Calculated properties

When W on Ga's site with added H near the interface of amorphous SiO2 on amorphous InGaZnO4 (0.3 Å into the amorphous InGaZnO4 from interface 1) is calculated with DFT (r2SCAN) (remark: one site in one model; the glass itself may hold the carrier; the passivant doesn't stay bonded at the defect; an unsure charge correction; its depth differs with its charge; not checked against measurements), the (+4/+3) charge transition level above the VBM of amorphous InGaZnO4 is 0.97 eV.
We ran DFT (r2SCAN) on an In atom (neighbours O at 2.11, 2.12, 2.14 and 2.18 Å; H at 1.98 Å; nearest metal Ga at 3.18 Å; 1.98 Å from the defect) at an O vacancy holding one H (charge 0; as H on metal; the missing O was bonded to 1 In, 1 Ga and 1 Zn; nearest metals Zn at 1.7 Å, Ga at 2.0 Å, In at 2.6 Å, Ga at 3.1 Å and Ga at 3.3 Å) in amorphous In-Ga-Zn oxide (In:Ga:Zn = 1:2:1) (remark: a learned potential made the glass; it may ionize in a larger cell; this form is never the stable one in HSE06) and found that its s-like net spin within the atom's PAW radius is 0.036 electrons, its atomic p spin population (PAW sphere) is 0.018 electrons and its atomic d spin population ρd within the PAW radius is 0.005 electrons.